DFT results

## a 6-atom Fe cluster on bare AlN(10-10), lowest form found, unreacted with the surface
DFT (PBEsol) results
remark: the same calculation in r2SCAN+rVV10 missed its lab check; a larger cell may hold a lower, longer shape; the flat form isn't level
per-atom dissociation energy of the supported cluster into isolated adatoms: 1.22 eV
ΔE for detaching one adatom to infinite separation on the surface: 1.30 eV
formation energy per atom with respect to bulk metal: 1.48 eV
per-atom atomization energy of the supported cluster, to free atoms and the bare surface: 4.18 eV
energy to split into supported clusters of 4 and 2 atoms: 1.59 eV
energy to split into supported clusters of 3 and 3 atoms: 2.23 eV